DFT results

Crystal & Case & Functional & Remark & ²⁷Al isotropic hyperfine coupling constant [MHz] & Axial part b of the aluminum-27 hyperfine interaction (A∥ = A$_{iso}$ + 2b) [MHz] \\
\hline
wurtzite aluminium nitride & defect pair of sulfur replacing nitrogen and an aluminum-site vacancy (S$_{\mathrm{N}}$–V$_{\mathrm{Al}}$), charge 0, spin 1, about Cs symmetry, nucleus: Al with 4 N at 1.88 to 1.89 Å, 1.88 Å from the atom with the most spin, mean of 2 alike & DD-PBE0 on HSE06 geometries & the isotropic part lacks core polarization & -14.6 & 0.52 \\